Simulation summary

compound	space group	case	theory	result	lab value
Cl14Pd5	P-1	-	r2SCAN+rVV10	density 3.86 g/cm³; energy above competing phases 14 meV/atom; cohesive energy 2.79 eV/atom	-
O6Ta2Yb	P-31m	-	r2SCAN	formation energy -3.23 eV per atom	-
AgBiS2	R-3m	-	PBE	formation energy -0.23 eV per atom	AgBiS2 (phase not stated): formation enthalpy -118.6 kJ/mol (298 K, EMF)
LiMnS2	Pnnm	-	r2SCAN	net magnetic moment 0.00 μB per atom	-
Os3Ta	P6_3/mmc	-	PBE	density 20.60 g/cm³; energy above competing phases -5 meV/atom; cohesive energy 8.48 eV/atom; states at Fermi level 1.05 per eV per atom	-
HgAuSBr	P21/m	-	r2SCAN	net magnetic moment 0.00 μB per atom	-
matlockite ClFPb	-	-	HSE06+D3	net magnetic moment 0.00 μB per atom	-
Br3MnNa	R-3	-	r2SCAN+U	lead of parallel spins with both orders on one structure -0.6 meV per magnetic atom; change of the lead of parallel spins for each 1% more volume 0.04 meV per magnetic atom; size of the moments with parallel spins over that in the opposed order 1.00; excess volume of parallel spins over the opposed order 0.02 %	-
half-Heusler HfPdSn	F-43m	-	r2SCAN	Bader charge of Pd -1.53 e	-
Na2CdO2	C2	-	r2SCAN	net magnetic moment 0.00 μB per atom	-
LuO6PbSrTa	R3	-	r2SCAN	net magnetic moment 0.00 μB per atom	-
AlInLi2Se4	Pc	-	HSE06	calculated band gap 3.22 eV	-
scheelite-type AsLuO4	-	-	r2SCAN	density 7.76 g/cm³; energy above competing phases 8 meV/atom; cohesive energy 5.67 eV/atom	-
Bi2Se2ICl	P21/m	-	r2SCAN+D3	volume 31.4 Å³ per atom	-
GeNaP	P6_3mc	-	r2SCAN	calculated band gap 0.84 eV	-
N2TiV	F-43m	no spin	r2SCAN	density 5.81 g/cm³; cohesive energy 6.30 eV/atom; states at Fermi level 0.473 per eV per atom	-
Ca2MnO6Tc	C2/m	-	r2SCAN	volume 11.0 Å³ per atom	-
TiTaO4	Cmmm	-	PBE	formation energy -2.84 eV per atom	-
Co3IrO12Sr4	P1	-	r2SCAN+U	density 6.30 g/cm³; energy above competing phases 32 meV/atom	-
IrSbP	P21/c	-	r2SCAN	volume 18.7 Å³ per atom	-
L12 Mn3Ir	Pm-3m	-	r2SCAN	formation energy -0.36 eV per atom	-
Cu3Mn4Ni3Si2	Amm2	-	r2SCAN	formation energy -0.33 eV per atom	-
NbFeB	P-62m	-	PBE	formation energy -0.58 eV per atom	-
BeGeNa2O4	Pc	no spin	r2SCAN	density 3.52 g/cm³; cohesive energy 4.85 eV/atom	-